compound & system & theory & Ta-I distance (center to ligand) [Å] & smallest I-Ta-I angle [degrees] & largest I-Ta-I angle [degrees] \\
\hline
gaseous TaI4 & name: tantalum tetraiodide & ωB97X-D3(BJ) & 2.589 & 107 & 114 \\